{"formula": "gas-phase reaction Re(CF3)(CO)5 → Re(CO)5 + CF3", "xc": "a collision-limit estimate on ωB97M(2)//PBE0-D3(BJ)", "remark": "not checked against measurements", "common logarithm of an upper bound on the high-pressure-limit rate constant in s⁻¹ at 200 °C": -13.8, "common logarithm of an upper bound on the high-pressure-limit rate constant in s⁻¹ at 300 °C": -8.0, "common logarithm of an upper bound on the high-pressure-limit rate constant in s⁻¹ at 400 °C": -4.0}
{"formula": "gas-phase reaction InMe2(CF3) → InMe2 + CF3", "xc": "a collision-limit estimate on r2SCAN-D4//PBE0-D3(BJ)", "remark": "not checked against measurements", "common logarithm of an upper bound on the high-pressure-limit rate constant in s⁻¹ at 200 °C": -8.6, "common logarithm of an upper bound on the high-pressure-limit rate constant in s⁻¹ at 300 °C": -3.9, "common logarithm of an upper bound on the high-pressure-limit rate constant in s⁻¹ at 400 °C": -0.5}
{"formula": "gas-phase reaction VMe4 → VMe3 + Me", "xc": "a collision-limit estimate on CCSD(T)//PBE0-D3(BJ)", "remark": "not checked against measurements; a large T1 diagnostic", "common logarithm of an upper bound on the high-pressure-limit rate constant in s⁻¹ at 400 °C": -0.1}
{"formula": "gas-phase reaction Ti(SiMe3)(OMe)3 → Ti(OMe)3 + SiMe3", "xc": "a collision-limit estimate on ωB97M(2)//PBE0-D3(BJ)", "remark": "not checked against measurements", "common logarithm of an upper bound on the high-pressure-limit rate constant in s⁻¹ at 200 °C": -2.6, "common logarithm of an upper bound on the high-pressure-limit rate constant in s⁻¹ at 300 °C": 1.4, "common logarithm of an upper bound on the high-pressure-limit rate constant in s⁻¹ at 400 °C": 4.1}